Calculated properties

r2SCAN+rVV10 run on NiO (100)/LiF (100) finished: W_sep = 1.33 J/m^2, minimum atom–atom distance between film and substrate = 2.09 Å, interfacial dipole energy = 0.549 eV
r2SCAN+rVV10 run on SnBi2S4 in bilayer form finished: layer-breathing force constant per unit area (K_z) = 36.6 GPa/nm, k_s = 15.8 GPa/nm, interlayer distance between facing atomic planes = 2.77 Å
r2SCAN+rVV10 with HSE06 band edges run on film of NdSF (001) on GaAs (110), coincidence cell 2 (remark: 4f levels left out) finished: valence band offset (film relative to the substrate) = -2.01 eV, conduction band offset (film relative to the substrate) = -1.26 eV
r2SCAN+rVV10 with HSE06 band edges run on film of Sb2Te2Se (0001) on cubic HfO2 (111) finished: valence band offset (film relative to the substrate) = 3.10 eV, conduction band offset (film relative to the substrate) = -2.13 eV
a dielectric-dependent hybrid with spin–orbit coupling run on BaTiO3–KTaO3 heterointerface on BaTiO3(001) (remark: this method failed a lab check: barrier for electrons) finished: conduction band offset (second layer relative to the first layer) = 0.168 eV
HSE06 with spin–orbit coupling run on Ga0.8125In0.1875N–Ga0.625Al0.375N heterointerface on GaN(0001) (remark: this method failed a lab check: barrier for holes) finished: valence band offset (first layer relative to the second layer) = 0.550 eV
r2SCAN+rVV10 run on Pd4S (001)/PaN (100) finished: W_sep = 3.96 J/m^2, minimum atom–atom distance between film and substrate = 2.15 Å, contact potential V_c = 1.96 eV
r2SCAN+rVV10 with HSE06 band edges run on film of RhSi (110) on AlInAs2 (112) [zincblende (110)] (remark: this method failed a lab check: a barrier's change between two metals on one substrate) finished: n-type Schottky barrier height = 0.659 eV, p-type Schottky barrier height = 0.739 eV
r2SCAN+rVV10 run on trigonal La2O3 (0001)/PbTe (100) finished: W_sep = 0.501 J/m^2, minimum atom–atom distance between film and substrate = 2.44 Å, interfacial dipole energy = -0.355 eV
HSE06 with spin–orbit coupling run on Ga0.8125Al0.1875N–In0.125Al0.125Ga0.75N heterointerface on Ga0.8125Al0.1875N(0001) (remark: this method failed a lab check: barrier for holes) finished: valence band offset (first layer relative to the second layer) = -0.241 eV
r2SCAN+rVV10 run on Al16Pd7Sc6 [Fm-3m] finished: adhesion energy per unit area on Al(111) calculated with r2SCAN+rVV10 = 2.32 J/m^2
r2SCAN+rVV10 run on Ta2Si (101)/BAs (110) finished: minimum atom–atom distance between film and substrate = 2.11 Å, interfacial dipole energy = -0.937 eV
r2SCAN+rVV10 run on FeAl3Si2 (110)/rhombohedral Al2O3 (0001) (remark: this method failed a lab check: work of separation) finished: W_sep = 1.82 J/m^2
r2SCAN+rVV10 with HSE06 band edges run on R-3m AgScO2(0001) on C2/m BaBiO3(20-1) finished: valence band offset (film relative to the substrate) = -0.629 eV, conduction band offset (film relative to the substrate) = 2.30 eV
r2SCAN+rVV10 run on P6/mmm MgB2(0001) on P63mc CdS(10-10) (remark: this method failed a lab check: work of separation) finished: W_sep = 1.30 J/m^2
r2SCAN+rVV10 with HSE06 band edges run on I4/mmm TiAl3(001) on I-42d MgSiAs2(101) (remark: this method failed a lab check: a barrier's change between two metals on one substrate) finished: n-type Schottky barrier height = 0.792 eV, p-type Schottky barrier height = 0.965 eV
r2SCAN+rVV10 run on Nb (110)/Ta2O5 (110), coincidence cell 3 finished: minimum atom–atom distance between film and substrate = 2.10 Å, interfacial dipole energy = 1.39 eV
r2SCAN+rVV10 run on LaB6 (111)/Au (111) finished: W_sep = 1.92 J/m^2, minimum atom–atom distance between film and substrate = 2.37 Å, contact potential V_c = -1.24 eV
r2SCAN+rVV10 run on VIr3 (100)/ZnAl2Se4 (100) finished: minimum atom–atom distance between film and substrate = 2.38 Å, interfacial dipole energy = -0.703 eV
r2SCAN+rVV10 run on CrSb (10-10)/Si3Ge (210) [diamond structure (310)] (remark: this method failed a lab check: work of separation) finished: W_sep = 1.84 J/m^2
r2SCAN+rVV10 run on KYS2 (10-14)/tetragonal BaTiO3 (110), coincidence cell 2 finished: W_sep = 1.01 J/m^2, minimum atom–atom distance between film and substrate = 2.20 Å, interfacial dipole energy = 0.599 eV
r2SCAN+rVV10 run on BaGeO3 (001)/MoSe2 (0001) finished: W_sep = 0.329 J/m^2, minimum atom–atom distance between film and substrate = 3.01 Å, interfacial dipole energy = -0.250 eV
r2SCAN+rVV10 with HSE06 band edges run on Pnnm CuSe2(101) on I-42d CuAlTe2(110) (remark: this method failed a lab check: a barrier's change between two metals on one substrate) finished: n-type Schottky barrier height = 1.77 eV, p-type Schottky barrier height = 0.338 eV
r2SCAN+rVV10 run on 2D heterostructure MoTeSe/W0.75Mo0.25S2 finished: binding energy between the layers = 17.6 meV Å⁻², van der Waals gap = 3.47 Å, interface dipole potential step = 0.0177 eV
r2SCAN+rVV10 run on Fm-3m Cu(111) on I41/amd ScPO4(100) (remark: this method failed a lab check: work of separation) finished: W_sep = 0.662 J/m^2
r2SCAN+rVV10 with HSE06 band edges run on film of PrMg (100) on tetragonal ZrO2 (001) (remark: this method failed a lab check: a barrier's change between two metals on one substrate; 4f levels left out) finished: n-type Schottky barrier height = 0.652 eV, p-type Schottky barrier height = 5.04 eV
r²SCAN run on GaFeTa4 [P4/mcc] finished: density = 14.35 g/cm3, decomposition energy ΔE_d (compound minus competing phases) = 25 meV per atom, cohesive energy (E_coh) = 6.72 eV per atom, density of states at the Fermi level = 0.63 per eV per atom
r2SCAN+rVV10 with HSE06 band edges run on Pt (111)/YOF (0001) interface finished: n-type Schottky barrier height = 4.33 eV
r2SCAN+rVV10 run on Fm-3m LiF(100) on F-43m SiGe(110) finished: W_sep = 0.196 J/m^2, minimum atom–atom distance between film and substrate = 3.08 Å, interfacial dipole energy = -0.257 eV
r2SCAN+rVV10 with HSE06 band edges run on Fe (110)/β-gallia-type Ga2O3 (010) interface finished: n-type Schottky barrier height = 0.895 eV
r2SCAN+rVV10 run on Fd-3m MgSc2S4(110) on I-42d CuInS2(110) finished: W_sep = 0.614 J/m^2, minimum atom–atom distance between film and substrate = 2.43 Å, interfacial dipole energy = -0.727 eV
r²SCAN run on Ba2S3 [I41md] finished: density = 4.22 g/cm3, decomposition energy ΔE_d (compound minus competing phases) = 49 meV per atom, cohesive energy (E_coh) = 4.51 eV per atom; vs measured: density = 4.13 g/cm³ (single crystal, X-ray density, X-ray diffraction)